At the PBEsol level, a Re dopant on a Zn site in hexagonal ZnS (substituted fraction x = 1/24) shows a calculated widest gap near the Fermi level of 1.411 eV and a calculated gap between filled and empty levels of 0.000 eV. Experimentally, undoped ZnS (2H, P63mc) has a band gap of 3.91 eV (2 K, gap at Gamma).